Computed values

At the DFT-r2SCAN level, B<sub>2</sub>MgSi<sub>2</sub> [No. 58] shows a volume of 13.7 Å³ per atom. At the DFT-PBEsol level, Co<sub>3</sub>Ni<sub>2</sub>Si<sub>10</sub> [No. 166] (under uniaxial strain of -2% in the [1-100] direction) shows a volume of 12.5 Å³ per atom.